First-principles data

- dimerized Si(100)-(2×1) surface saturated with one H atom per dimer atom, (cyclopentadienyl)tris(dimethylamido)hafnium adsorbed, supercell area of 1.18 nm²: r2SCAN+rVV10 (remark: not checked against measurements) molecular E_ads, negative for exothermic adsorption -0.66 eV
- Al3N4Y (No. 8), Ni substituting for Al, ordered alloy, Wyckoff position 2a, coordinated by 4 N at an average distance of 1.96 Å, chemical potentials referenced to the elemental phases: HSE06 hybrid DFT (remark: a hybrid suits this metal reservoir poorly; not checked against measurements) E_form (E_F at midgap) 3.40 eV, most stable charge state with the Fermi level at midgap -1 e, E_form at the VBM (q = +4) 1.90 eV, E_form at the VBM (q = +3) 2.25 eV, E_form at the VBM (q = 0) 4.21 eV, E_form at the VBM (q = -1) 5.27 eV